DFT results

ScIn3Si4O14 in R-3m by DD-RSH-CAM → theoretical VBM–CBM gap 5.50 eV
Pd4Cu3Al2 intermetallic in P-3m1, (11-20) facet, t_film = 8.4 Å by hybrid DFT (HSE06) → theoretical VBM–CBM gap 0.00 eV
Ta2Al intermetallic in I4/mcm, (101) facet, t_film = 9.9 Å by WC → theoretical VBM–CBM gap 0.00 eV; vs measured: bulk Ta2Al (P42/mnm): band gap 0 eV (metallic, no gap)
Y5Cu4Al intermetallic in P4/mmm by optB88-vdW → theoretical VBM–CBM gap 0.00 eV
ZrTiAs, (100) film, about 8 Å thick, with Sc for the outermost Ti by DFT (PBEsol) → theoretical VBM–CBM gap 0.00 eV
YTiO3 (yttrium titanium oxide) in R3c by PBEsol+DMFT → theoretical VBM–CBM gap 0.00 eV; vs measured: YTiO3 (orthorhombic perovskite, Pnma): band gap 1.0 eV (Mott gap)
Sr3GeO in Imma by B1WC → theoretical VBM–CBM gap 0.73 eV
Cd6S5Te (100) surface in C2, t_film = 6.3 Å by HSE06@PBE → theoretical VBM–CBM gap 2.29 eV
MnAl intermetallic, (100) film, ~8 Å thick, indexed on the ordered crystal's axes, outermost Al replaced by In by hybrid DFT (HSE06) → theoretical VBM–CBM gap 0.00 eV
ordered Cd0.2Hg0.4Zn0.4Se (100) surface in Imm2, t_film = 8.3 Å by DFT-LDA → theoretical VBM–CBM gap 0.85 eV
BaZnO2 in Pna21, (100) surface, 6.3 Å film by DFT (PBEsol) → theoretical VBM–CBM gap 1.99 eV
Y8C3N in R-3m by BEEF-vdW → theoretical VBM–CBM gap 0.00 eV
KLi2AcBi2 in P-3m1, (11-20) surface, 4.9 Å film by HSEsol → theoretical VBM–CBM gap 1.28 eV
B1 PbTe by PBE0@PBE → theoretical VBM–CBM gap 1.70 eV; vs measured: band gap 0.31 eV (cubic, 298 K)
InYGa intermetallic in P-62m by hybrid DFT (HSE06) → theoretical VBM–CBM gap 0.00 eV
MgSnGe2O6 in C2/c, (001) surface, 8.0 Å film by hybrid DFT (HSE06) → theoretical VBM–CBM gap 3.67 eV
Ca6AgGa5 intermetallic in Cmmm, (010) facet, t_film = 7.7 Å by HSEsol → theoretical VBM–CBM gap 0.00 eV
HfPt2S6 (hafnium platinum sulfide) in R-3, sheet, 2L by evGW0@r2SCAN → theoretical VBM–CBM gap 2.88 eV
Ti6Bi2N (titanium bismuth nitride) in P-3m1, (0001) facet, t_film = 19.2 Å by hybrid DFT (HSE06) → theoretical VBM–CBM gap 0.00 eV
Zr2CoNiSb2 (zirconium cobalt nickel antimonide) in I-42d, (110) facet, t_film = 6.4 Å by hybrid DFT (HSE06) → theoretical VBM–CBM gap 0.00 eV
La6Ni4N6SbP3 in Amm2 by DFT (r2SCAN) → theoretical VBM–CBM gap 0.00 eV
ScAu intermetallic, (110) film, about 14 Å thick, with titanium in place of the outermost scandium by PBEsol+DMFT → theoretical VBM–CBM gap 0.00 eV
CsAsH in C2/m by r2SCAN+D3(BJ)+SOC → theoretical VBM–CBM gap 0.87 eV
Y2RuIn3 in P63/mmc by DFT (PBEsol) → theoretical VBM–CBM gap 0.00 eV
Y3GeTe2 (010) surface in C2/m, t_film = 19.0 Å by hybrid DFT (HSE06) → theoretical VBM–CBM gap 0.00 eV
Ba, (0001) film, about 14 Å thick, with Eu for the outermost Ba by hybrid DFT (HSE06) → theoretical VBM–CBM gap 0.00 eV
PrNi5 intermetallic in P6/mmm by TASK → theoretical VBM–CBM gap 0.00 eV; vs measured: band gap 0 eV (hexagonal, a metal, no gap)
BaRhGe3 (barium rhodium germanide) in I4mm, (100) facet, t_film = 4.5 Å by r2SCAN+D3(BJ)-ATM → theoretical VBM–CBM gap 0.00 eV
Ta3Nb8 intermetallic in C2/m, (001) facet, t_film = 12.4 Å by DFT (PBEsol) → theoretical VBM–CBM gap 0.00 eV
K2CdGeO4 (100) surface in I-4, t_film = 8.8 Å by hybrid DFT (HSE06) → theoretical VBM–CBM gap 3.48 eV
ZrInSn intermetallic in Cmcm by DFT (r2SCAN) → theoretical VBM–CBM gap 0.00 eV
IrCoCuAl intermetallic, (110) film, about 8 Å thick, with ruthenium in place of the outermost aluminum by DFT-LDA → theoretical VBM–CBM gap 0.00 eV